First-principles data

Calculations on wurtzite GaAs [P63mc] with r2SCAN+rVV10 yield a G of 47 GPa and a Young modulus of 117 GPa. Experimentally, GaAs (F-43m) has a shear modulus of 46.6 GPa and a Young's modulus of 116 GPa.

Calculations on KNaTaWO6 [R3m] with PBEsol yield a G of 120 GPa and a Young modulus of 303 GPa.

With r2SCAN, we obtain for NaSrCaGeN3 [C2/c] a G of 30 GPa and a Young modulus of 80 GPa.

Calculations on Ti5WO13 [P-1] with r2SCAN yield a G of 90 GPa and a Young modulus of 228 GPa.

Calculations on ordered PtSe1.5S0.5 [P-3m1] with r2SCAN+rVV10 yield a G of 31 GPa and a Young modulus of 75 GPa.

With r2SCAN, we obtain for NbFeSb [F-43m] a G of 89 GPa and a Young modulus of 229 GPa.

Calculations on Cu9Sc5Se12 [Pm] with r2SCAN+rVV10 yield a G of 34 GPa and a Young modulus of 88 GPa.

With r2SCAN, we obtain for MnGaSi [I4/mmm] a G of 89 GPa and a Young modulus of 223 GPa.

Calculations on cristobalite-like GeSe2 [I-42d] with r2SCAN+rVV10 yield a G of 14 GPa and a Young modulus of 35 GPa. In the lab, GeSe2 (amorphous) shows a shear modulus of 11 GPa and a Young's modulus of 27.5 GPa.

With r2SCAN, we obtain for Ag2In4Se7 [C2] a G of 14 GPa and a Young modulus of 37 GPa.

Calculations on Tl2CdO2 [P-3m1] with r2SCAN+rVV10 yield a G of 22 GPa and a Young modulus of 57 GPa.

Calculations on Sr4Ga10Sn13 [I-43m] with PBEsol yield a G of 7 GPa and a Young modulus of 19 GPa.

With r2SCAN, we obtain for MgSc5Ti13N20 [P1] a G of 186 GPa and a Young modulus of 447 GPa.

Calculations on BaZnGa [P6/mmm] with r2SCAN yield a G of 16 GPa and a Young modulus of 42 GPa.

With r2SCAN+U, we obtain for MnSnGeO6 [Pna21] a G of 121 GPa and a Young modulus of 309 GPa.

With r2SCAN, we obtain for Zr3N2 [R-3c] a G of 122 GPa and a Young modulus of 306 GPa.

Calculations on MnSi3C2N2 [P-4m2] with r2SCAN yield a G of 147 GPa and a Young modulus of 357 GPa.

With r2SCAN+rVV10, we obtain for CuAlGe2N4 [Pc] a G of 104 GPa and a Young modulus of 266 GPa.

With r2SCAN, we obtain for CeTiN2 [Pnma] a G of 125 GPa and a Young modulus of 311 GPa.

With PBEsol, we obtain for MgPdCu2AuBi [Cm] a G of 34 GPa and a Young modulus of 94 GPa.

With PBEsol, we obtain for Zr2O3 [Pmc21] a G of 131 GPa and a Young modulus of 333 GPa.

With r2SCAN, we obtain for Rb2Au5In8 [P-3m1] a G of 15 GPa and a Young modulus of 40 GPa.

Calculations on BaBi4Ti2Sn2O15 [Cmc21] with r2SCAN yield a G of 53 GPa and a Young modulus of 130 GPa.

With r2SCAN, we obtain for BaGa2H [P3m1] a G of 35 GPa and a Young modulus of 83 GPa.

With r2SCAN, we obtain for LiErSe2 [R-3m] a G of 29 GPa and a Young modulus of 71 GPa.

With r2SCAN, we obtain for KBa11Ru4H24O3F [P4/m] a G of 28 GPa and a Young modulus of 73 GPa.

With r2SCAN, we obtain for ZnGeO3 [Pca21] a G of 115 GPa and a Young modulus of 295 GPa.

Calculations on Sc21Zr6N26 [R-3m] with r2SCAN yield a G of 167 GPa and a Young modulus of 399 GPa.

Calculations on YZrFe4 [F-43m] with r2SCAN yield a G of 70 GPa and a Young modulus of 174 GPa.

With r2SCAN+rVV10, we obtain for ScTe3 [Cmcm] a G of 22 GPa and a Young modulus of 58 GPa.

Calculations on CuZnAuSiTe4 [I-4] with r2SCAN yield a G of 23 GPa and a Young modulus of 61 GPa.

With r2SCAN, we obtain for SrAgCuSiTe4 [P31] a G of 15 GPa and a Young modulus of 40 GPa.